Task: estimate the r²SCAN result for YAlC(001) surface (space group Cmcm, orthorhombic).
Answer: vacuum work function 3.51 eV

Q: What does r²SCAN give for Hf4ZrN4 (space group I4/m, tetragonal)?
A: The RMS Fermi velocity vF,rms is 4.93 10⁵ m/s, the plasma frequency along the a axis is 4.66 eV, the plasma frequency ωp along b is 4.66 eV and the c-axis plasma energy ħω_p is 4.08 eV.

Task: estimate the r2SCAN+U result for Cr4Ti2O9 (space group Cc, monoclinic).
Answer: G 85 GPa and Young's modulus (Y) 225 GPa

Task: estimate the r²SCAN result for Sr2SF2(01-12) surface (space group P-3m1, trigonal).
Answer: γ_surf 0.54 J m⁻²

Task: estimate the time-dependent r2SCAN result for Pu2Sn (space group P63/mmc, hexagonal).
Answer: energy of the dominant peak in the electron energy-loss spectrum from time-dependent DFT 14.0 eV

Q: What does optB86b-vdW give for 3R-calcium digermanide?
A: The average volume per atom is 23.7 Å³ per atom.

Q: What does G0W0 with spin-orbit coupling give for CNAS (Ca3Al3NbSi2O14)?
A: The theoretical band gap is 6.77 eV.

Task: estimate the r²SCAN result for the (210) surface of PdO2 (space group P42/mnm).
Answer: γ_surf 1.23 J m⁻²

Q: What does r2SCAN+U give for Ni34Zr3O40 (space group I4/mmm, tetragonal) (remark: without scattering by spins)?
A: The r2SCAN+U BTE mean phonon thermal conductivity at 300 K neglecting phonon-isotope scattering is 13.06 W/mK.

Task: estimate the r²SCAN result for Pt9In2Pb (space group P4/mmm, tetragonal).
Answer: E_form -0.34 eV atom⁻¹

Task: estimate the linear response in r2SCAN result for LiPt7 (space group Fm-3m, cubic).
Answer: electron-phonon coupling strength 0.47

Task: estimate the r²SCAN result for LuPtSn (space group P-62m, hexagonal).
Answer: ρ 13.01 g/cm3, E_compound − E_competing phases -137 meV per atom, cohesive energy 5.55 eV atom⁻¹ and density of states at the Fermi energy 0.29 per eV per atom

Task: estimate the G₀W₀@HSE06 with spin-orbit coupling result for Sc2OsPd (space group Fm-3m, cubic).
Answer: E_inv (G0W0, negative for inverted bands) -0.31 eV and classification margin from one-shot GW 0.31 eV

Task: estimate the r2SCAN+rVV10 result for CaFe4B4 (space group P42/n, tetragonal).
Answer: average volume per atom 10.5 Å³ per atom

Q: What does HSE06 give for MgAl2GeN4 (space group I-42m) (temperature: 300)?
A: The lattice contribution to the thermal conductivity at 300 K, maximum over all directions (Boltzmann transport, HSE06) is 94.14 W/mK, the isotopically pure mean κL at 300 K (HSE06, BTE) is 105.07 W/mK, the four-phonon scattering fraction for heat-carrying phonons at 300 K (BTE, HSE06) is 1.4 %, the mean free path above which phonons carry half of the heat at 300 K (Boltzmann transport, HSE06) is 190.5 nm, the phonon thermal conductivity along a at 300 K from the BTE with HSE06 force constants is 94.14 W/mK and the lattice thermal conductivity along the b axis at 300 K from the Boltzmann transport equation with HSE06 is 94.14 W/mK.

Task: estimate the r2SCAN+U result for Cu11Mn13O32 (space group C2/m, monoclinic).
Answer: Λ50 (r2SCAN+U phonon BTE, 300 K) 34.1 nm and r2SCAN+U BTE 4ph share of heat-carrying phonon scattering at T = 300 K 7.1 %

Task: estimate the anisotropic Eliashberg theory in PBEsol, with spin-orbit coupling result for Ta2Te2S (space group P21/m, monoclinic).
Answer: Tc within anisotropic Migdal-Eliashberg theory (SOC included) 1.4 K

Task: estimate the r²SCAN result for Sr4Pt3Ag (space group Pmm2, orthorhombic).
Answer: average volume per atom 27.4 Å³ per atom

Task: estimate the phonons alone in PBEsol, at 300 K result for LaZnAl (space group C2/m).
Answer: electron mean free path at 300 K 7.2 nm

Task: estimate the Boltzmann equation in r2SCAN+rVV10 result for CsAgTe2 (space group C2/m, monoclinic).
Answer: average relative linewidth ⟨Γ/ω⟩ at 300 K from the r2SCAN phonon Boltzmann equation 6.88 %

Task: estimate the r²SCAN result for kappa-Zr9Mo4B.
Answer: theoretical band gap 0.00 eV

Task: estimate the r2SCAN+rVV10 result for ordered Mg0.8Cd0.2Se(11-20) surface (space group R3m, rhombohedral).
Answer: E_vac − E_VBM 6.19 eV

Q: What does an optimally tuned hybrid (PBE-based) give for stannite Cu2ZnSiTe4?
A: The tuned short-range exact-exchange mixing parameter is 30.7 % and the ⟨r²⟩ − ⟨r⟩² of the Wannier function used for tuning is 3.21 Å².

Q: What does PBEsol give for Ni3Be2Si (space group P-3m1, trigonal)?
A: The E_form is -0.56 eV atom⁻¹.